Simulation summary

According to r²SCAN+rVV10, a surface Ru atom (bonded to 2 H and 9 Ru; 0.1 Å below the adsorbate-free surface's top heavy atom) beside intact adsorbed NH2 on Ru(0001) slab with H adatoms in threefold fcc sites at full monolayer coverage (areal coverage of 0.99 per square nanometer) (remark: at best metastable, as a reacted form is lower; a bond of the surface opens) has a length of the shortest ruthenium–hydrogen bond of 1.88 Å, a largest bonded Ru–H distance of 1.89 Å, a lower end of the Ru–Ru bond-length range of 2.52 Å and a longest Ru–Ru bond length of 2.73 Å.